Simulation summary

chlorinated α-Al₂O₃(0001) with 5.1 terminal Cl and 5.1 bridging OH per nm², reaction O-H* + WF6 → O-WF5* + HF (first ligand exchange), slab area 1.37 nm² per cell
functional: r2SCAN+rVV10
remark: includes a rearrangement of the surface
ΔE_ZPE for reactant adsorption before reaction: 0.05 eV

otherwise H-covered Si(001)-2×1, with its top three layers of Ge, reaction B2H6(g) → BH3* + BH3(g) (dissociative adsorption) at the two atoms of one dimer (bare Ge and bare Ge), 2.36 nm² cell
functional: r2SCAN+rVV10
ΔE_ZPE of adsorption, prior to reaction: 0.03 eV
ΔE_ZPE of the overall reaction, from separated reactants to separated products: -0.21 eV

adsorbate-free Ru(0001), reaction CCTBA → CO* + C11H10Co2O5* (dissociative adsorption), periodic surface cell, 1.01 nm²
functional: r2SCAN+rVV10
ΔE_ZPE of adsorption, prior to reaction: 0.00 eV
ZPE(product) − ZPE(separated reactants): -0.11 eV

AlN(101̄0) (clean surface), etch step *AlBr + HBr(g) → *AlBr-Br + H (on 1 N), where Br is shared with Al (HBr splitting its H-Br bond; once the site has reacted with 1 HBr), supercell cross-section 0.93 nm²
functional: r2SCAN+rVV10
ΔZPE_ads (before reaction): 0.01 eV

bare bixbyite In2O3(111), etch step SF4(g) → F (on 2 In) + SF3 (on 1 O) (SF4 breaking its S-F bond), 1.78 nm² cell
functional: r2SCAN+rVV10
ΔZPE_ads (before reaction): 0.01 eV
ZPE correction to ΔE_rxn (product relative to separated reactants): 0.01 eV

α-cristobalite SiO₂(101) slab with 4.9 single Si–OH groups per square nanometer of surface, reaction O-AlEt(OH)* + H2O → O-Al(OH)2* + C2H6 (co-reactant's ligand exchange; following O-H* + AlEt3 → O-AlEt2* + C2H6 and then O-AlEt2* + H2O → O-AlEt(OH)* + C2H6; the grafted Al is bonded to one O and one OH of the surface), slab area 1.63 nm² per cell
functional: r2SCAN+rVV10
remark: includes a rearrangement of the surface
ΔE_ZPE for reactant adsorption before reaction: 0.12 eV

Cl-covered Ge(110), reaction BH3(g) + Cl* → BH2* + HCl(g) (exchange with a surface group; the two bonds swap partners) at a surface Ge atom, 1.36 nm² cell
functional: r2SCAN+rVV10
remark: includes the strain of a crowded layer
ΔE_ZPE of adsorption, prior to reaction: 0.08 eV
ΔE_ZPE of the overall reaction, from separated reactants to separated products: 0.04 eV

otherwise clean A-face GaAs(111) in the 2×2 reconstruction, reaction PH3(g) + Cl* → PH2* + HCl(g) (exchange with a surface group; the molecule's H atom bonds to the surface group's Cl atom, and the rest of the molecule stays on the surface) at a surface Ga atom, H on an adjacent As, 1.66 nm² surface cell
functional: r2SCAN+rVV10
ΔE_ZPE of adsorption, prior to reaction: 0.07 eV
ΔE_ZPE of the overall reaction, from separated reactants to separated products: -0.04 eV

clean (112̄0) GaN, reaction Zn(C2H5)2(g) → ZnC2H5* + C2H5* (dissociative adsorption; ZnC2H5 goes to the N atom and C2H5 to the Ga atom) at two bonded surface atoms (bare Ga and bare N), slab area 1.14 nm² per cell
functional: r2SCAN+rVV10
ΔE_ZPE for reactant adsorption before reaction: 0.01 eV
ZPVE correction to the reaction energy from separated reactants to the product: 0.03 eV